Computed values

crystal & space group & case & theory & electron effective mass [mₑ] \\
\hline
FeOCl-type zirconium nitride iodide & - & - & LDA (VWN) & 0.40 \\
In3AlO6 (indium aluminum oxide) & R3, #146 & - & GGA-PBE & 0.21 \\
Cd2Zn3SeTe4 & R3m & -1.6% uniaxial strain along [1-100] & GGA-PBEsol & 0.07 \\
Sn3HfF10 (tin hafnium fluoride) & Pmmm, #47 & - & GGA-PBE & 0.43 \\